{"compound": "Ga-Zn-O in the amorphous phase (Ga:Zn at. ratio 5:1)", "system": "O atom (bonded to 3 Ga at 1.81 to 1.88 Å) (the higher in coupling of 2 such), defect-free, quenched sample 5", "method": "r2SCAN with semicore states", "remark": "such values missed their lab check; a learned potential made the glass", "nuclear quadrupole coupling constant C_Q of ¹⁷O [MHz]": 5.08}
{"compound": "non-crystalline In–Ga–Zn oxide with [In]:[Ga]:[Zn] = 2:1:1", "system": "O atom (bonded to 1 In, 1 Ga and 2 Zn; to 1 In, 1 Ga and 1 Zn without the defect; 3.44 Å from the defect) at interstitial H (charge -1; as a hydroxyl; nearest metals Ga at 2.4 Å, In at 2.5 Å, Ga at 2.7 Å, Zn at 2.7 Å and In at 2.7 Å)", "method": "HSE06 on r2SCAN geometries", "remark": "such values missed their lab check; a learned potential made the glass; metals trap two of the electrons, and in HSE06 such forms are almost never as stable as charge +1; includes a lasting rearrangement of the glass", "nuclear quadrupole coupling constant C_Q of ¹⁷O [MHz]": 3.49}
{"compound": "amorphous In-Ga oxide (In:Ga = 1:2)", "system": "O atom (bonded to 2 In and 2 Ga; 2.48 Å from the defect) at an O vacancy holding one H (charge -1; as H on metal; the missing O was bonded to 1 In and 2 Ga; nearest metals Ga at 1.5 Å, In at 1.6 Å, Ga at 2.3 Å, Ga at 3.3 Å and In at 3.4 Å)", "method": "r2SCAN meta-GGA", "remark": "such values missed their lab check; a learned potential made the glass; metals trap two of the electrons, and in HSE06 such forms are almost never as stable as charge +1", "nuclear quadrupole coupling constant C_Q of ¹⁷O [MHz]": -1.72, "asymmetry ηQ of the quadrupole coupling tensor": 0.25}
{"compound": "non-crystalline In–Ga–Zn oxide with [In]:[Ga]:[Zn] = 3:2:1", "system": "O atom (bonded to 1 In and 2 Ga; 2.65 Å from the defect) at interstitial H (charge -1; as a hydroxyl; nearest metals Ga at 2.3 Å, Ga at 2.5 Å, In at 2.6 Å, In at 3.1 Å and In at 3.2 Å)", "method": "LAK on r2SCAN geometries", "remark": "such values missed their lab check; a learned potential made the glass; metals trap two of the electrons, and in HSE06 such forms are almost never as stable as charge +1; includes a lasting rearrangement of the glass", "nuclear quadrupole coupling constant C_Q of ¹⁷O [MHz]": 5.12}